## diffusion of the pair of substitutional Ge and a vacancy on Al sites in bulk CsCl-type IrAl
PBEsol results
remark: not checked against measurements
E$_{mig}$: 2.55 eV

## amorphous Ga-Zn-O with Ga:Zn = 2:1, Ga atom (neighbours O at 1.82, 1.85 and 1.88 Å; nearest metal Ga at 2.91 Å; 1.63 Å from the defect) with the most spin in its sphere at an O vacancy (charge +1; the missing O was bonded to 3 Ga; nearest metals Ga at 1.6 Å, Ga at 2.1 Å, Ga at 2.2 Å, Ga at 3.1 Å and Zn at 3.3 Å)
HSE06 on r²SCAN geometries results
remark: not checked against measurements; a learned potential made the glass; this method's Ga and In couplings were 30 to 70% too small in two measured radicals; the isotropic part lacks core polarization; this form is never the stable one in HSE06
⁶⁹Ga Fermi-contact hyperfine constant: 2216 MHz
principal value of A(⁶⁹Ga) with the smallest magnitude: 2135 MHz
gallium-69 principal hyperfine parameter A of intermediate magnitude: 2137 MHz
largest-magnitude ⁶⁹Ga A-tensor principal component: 2376 MHz

## pristine InP(110), O atom (bonded to P of the surface) of adsorbed atomic O, surface coverage 0.68 nm⁻²
r²SCAN+rVV10 results
oxygen–phosphorus bond distance to the surface: 1.51 Å
perpendicular height above the outermost heavy atom of the adsorbate-free substrate: 1.0 Å

## purple plague (AuAl$_2$) (Fm-3m), Br interstitial defect, ground-state interstitial configuration, 4 Al + 1 Au nearest neighbours of Br, Au host atoms displaced from ideal positions, HBr source with H$_2$ by-product
r²SCAN+rVV10 on rescaled r²SCAN geometries results
remark: not checked against measurements; the lowest interstitial has a host atom off its site, which may take a high barrier to reach; in the undisturbed crystal it would dissolve less, bind to vacancies much more strongly and perhaps move faster
solution energy without ZPE correction: 3.34 eV
ZPE-corrected solution energy (ZPE from r2SCAN): 3.33 eV

## amorphous In-Ga-Zn-O (In:Ga:Zn = 3:2:1), Ga atom (bonded to 4 O; 3.26 Å from the defect) at an O vacancy (charge +2; the missing O was bonded to 4 In; nearest metals In at 2.3 Å, In at 2.4 Å, In at 2.6 Å, In at 2.7 Å and Ga at 3.3 Å)
LAK on r²SCAN geometries results
remark: such values missed their lab check; a learned potential made the glass; the structure isn't a minimum in HSE06; the sign means little, as η is near 1
nuclear quadrupole coupling constant C_Q of ⁷¹Ga: 28.6 MHz

## bare Cu(111) surface, C atom (in CO; bonded to O, and to 3 Cu of the surface; one of 2 alike) of the adsorbed product of the step Co(C5H5)(CO)* → Co(C5H5)* + CO* (earlier: CoCp(CO)2 dissociates at its bond to CO), surface coverage 1.14 nm⁻²
PBEsol ΔSCF on r²SCAN+rVV10 geometries results
remark: its lab check passed, but had no case like this; may be in another magnetic state; the product may have lower forms
C 1s binding energy (referenced to the Fermi level, calibrated to one measured line): 285.77 eV

## reaction Al(CH3CH(CH2)CH3)(acac)* → Al(CH3CH(CH2)CH3)* + acac* on Al-terminated NiAl(100), acac: acetylacetonate
optB88-vdW//rev-vdW-DF2 results
remark: this method puts whole depositions too far uphill
Δ$_r$E for separately adsorbed species: 0.06 eV

## GaAs (F-43m) with Sn on 3.12% of the As sites (6.9×10²⁰ cm⁻³), periodic array of neutral dopants, at the undoped r2SCAN lattice, no spin-orbit coupling
r2SCAN results
remark: not checked against measurements
theoretical host bandgap before doping: 0.926 eV